With r2SCAN+rVV10, we obtain for the neutral point defect Sc$_{\mathrm{Rh}}$ in tetragonal Cu$_2$Rh$_4$Sc$_2$B (space group I4/mmm, No. 139) (vs. pure elements, 36 atoms/cell) an E$_{form}$ of 1.3 eV.
Calculations on the (101) tetragonal Pd$_5$Pt$_4$Ge$_4$ surface (space group I4/m, No. 87) (slab thickness = 3.7 Å) with DFT (r2SCAN) yield a calculated electronic band gap of 0.0 eV.
Calculations on rhombohedral Ga$_7$Te$_{10}$ (space group R32, No. 155) with GW (G0W0 from PBE) yield a calculated max. energy gap near E$_F$ of 1.648 eV and a calculated HOMO-LUMO gap of 1.648 eV.
With HSE06+D3(BJ), we obtain for a sheet of W2Mo3S6Se4 (space group Cm) (1 layer) a calculated minimum direct energy gap of 2.059 eV and a hole effective mass (harmonic mean over directions) of 0.459 m0.
Calculations on monoclinic Ni$_4$MnSi$_5$Ge (space group Cm, No. 8) with DFT (r2SCAN) yield a formation enthalpy of -0.2 eV/atom.
Calculations on rhombohedral NiPt$_3$S$_8$ (space group R-3m, No. 166) with PBEsol+DMFT yield a largest persistent d-electron local moment in the paramagnet of 0.000 μ_B and a max. instantaneous d moment of 1.107 μ_B.
With hybrid DFT (HSE06), we obtain for the (10-10) hexagonal InAuSc surface (space group P-62m, No. 189) (slab thickness = 17.6 Å) a N(E) within ~0.2 eV of E$_F$ of 0.358 states/eV per atom.
Calculations on the (100) orthorhombic Hg$_2$BeTe$_3$ surface (space group Cmc2$_1$, No. 36) (slab thickness = 13.1 Å) with hybrid DFT (HSE06) yield a calculated electronic band gap of 1.8 eV.